DFT results

| Crystal | Case | Theory | Remark | Result |
|---|---|---|---|---|
| bare Mo(110) surface | tetrakis(dimethylamido)hafnium adsorbed on a full inhibitor layer of butylphosphonic acid (bound by BuPO3H2 → PC4H10O3* + ½ H2; 5.9 per nm²), less one molecule per cell,, 1.54 nm² cell | transition-state theory on optB88-vdW//r2SCAN+rVV10 | not checked against measurements; the reference layer relaxed to a lower form; with estimated vibrations | 150 °C rate constant for desorption as the intact molecule, as log10(k/s⁻¹) 10.7; 250 °C rate constant for desorption as the intact molecule, as log10(k/s⁻¹) 12.3 |
| AlMe2Cl adsorbed on fluorinated bixbyite Y2O3(111), with 3.1 bridging F per nm² | coverage 0.52 per nm², intact | r2SCAN+rVV10 | not checked against measurements; counts from the monomer, though the vapour can be largely dimers | electronic adsorption energy ΔE_ads, exothermic negative -3.03 eV |